C15H20Cl2N2Ru in P-1, no. 2 was studied in r2SCAN+rVV10, where its formation energy equals -0.13 eV per atom. Within DFT-r2SCAN, Mg9Si5 in R32 is found to have a formation energy of -0.12 eV per atom. Within DFT-r2SCAN, Pt6Co3La14 in P3m1, no. 156 is found to have a formation energy of -0.68 eV per atom. Mn6La2BaSi6 in I4/mmm, no. 139 was studied in DFT-r2SCAN, where its formation energy equals -0.55 eV per atom. Hg2SiTe4 in I-4 was studied in r2SCAN+rVV10, where its formation energy equals -0.15 eV per atom. Within DFT-r2SCAN, CaCo4Sn6 in I-42m is found to have a formation energy of -0.11 eV per atom. Within DFT-r2SCAN, SnZn3Rh4 in R-3m, no. 166 is found to have a formation energy of -0.52 eV per atom. Within DFT-r2SCAN, AgRhSr2 in P4/mmm, no. 123 is found to have a formation energy of -0.18 eV per atom. Tl3Pr2TmTe6 in C2/m was studied in r2SCAN+rVV10, where its formation energy equals -1.23 eV per atom. cobalt(II) telluride in R3m, no. 160 was studied in DFT-r2SCAN, where its formation energy equals 0.03 eV per atom. In the lab, CoTe (P63/mmc) shows a formation enthalpy of -39 kJ/mol (298 K). Within DFT-r2SCAN, Pt8Ni2Fe in C2/m, no. 12 is found to have a formation energy of -0.15 eV per atom. Within r2SCAN+rVV10, SnInAgTe4 in I-4, no. 82 is found to have a formation energy of -0.27 eV per atom. Within r2SCAN+rVV10, CaGeSe2 in Pm, no. 6 is found to have a formation energy of -1.25 eV per atom. Ag2Ac in P6/mmm, no. 191 was studied in DFT-r2SCAN, where its formation energy equals -0.32 eV per atom. Ga2Rb2Sb2Se in C2/m, no. 12 was studied in r2SCAN+rVV10, where its formation energy equals -0.62 eV per atom. Within DFT-r2SCAN, PdNi5 in Cmmm, no. 65 is found to have a formation energy of 0.03 eV per atom.